First-principles data

DFT (r2SCAN) gives orthorhombic SrCa₂O₃ in No. 71 a mass per unit volume of 3.778 g cm⁻³, a mean nearest-neighbour (NN) spacing of 2.331 Å, a unit-cell parameter a of 3.482 Å, a unit cell dimension b of 4.634 Å, a lattice parameter c of 11.76 Å and a mean bond length between the Ca site and its 5 nearest neighbours of 2.293 Å.
DFT (PBEsol) predicts that VW2C2N in Amm2 has an incompressibility of 382 GPa.
PET-OMat-S (machine-learned potential) gives rhombohedral NaSrSeCl in No. 160 (remark: without LO-TO splitting) an ω_max(Γ) of 174 cm-1.
DFT (PBEsol) predicts that tetragonal CaMgAu₂Sn in No. 119 has a ΔEf of -0.59 eV/atom.